Simulation summary

HSE06 predicts that a substitutional Cu impurity at the Mn site (CuMn) (4-fold site) in NiMn₅S₈ in I4̄m2 (1 in 10) (remark: doubtful: it includes the strain energy of another functional's geometry) has a substitutional energy of 0.35 eV. HSE06 gives a substitutional Ba impurity at the Ca site (BaCa) in Ti₂CaO₄ in Cmcm (1 in 6) a substitutional energy of 1.83 eV. r²SCAN predicts that a substitutional Ge impurity at the Sn site (GeSn) in Sn₂TlBr₅ in Fmmm (1 in 8) has a substitutional energy of 0.76 eV. r²SCAN+rVV10 predicts that a substitutional Sb impurity at the Ag site (SbAg) in Ag₃NO₃Se in R3c (1 in 12) has a substitutional energy of 0.84 eV. PBEsol predicts that a substitutional O impurity at the C site (OC) in AlNb₂C MAX phase (1 in 8) has a substitutional energy of -1.49 eV. HSE06 gives a substitutional Zr impurity at the La site (ZrLa) in FeRuLaSi₂ in I4̄m2 (1 in 5) (remark: doubtful: it includes the strain energy of another functional's geometry) a substitutional energy of 0.73 eV. HSE06 predicts that a substitutional Lu impurity at the La site (LuLa) (8-fold site) in Sn₄Pd₂La₃ in C2/m (1 in 12) has a substitutional energy of 0.90 eV. OFR2 predicts that a substitutional Hg impurity at the Zn site (HgZn) (site 3 of 4) in Zn₄S₃Se in R3m (1 in 16) (remark: doubtful: it includes the strain energy of another functional's geometry) has a substitutional energy of 1.53 eV.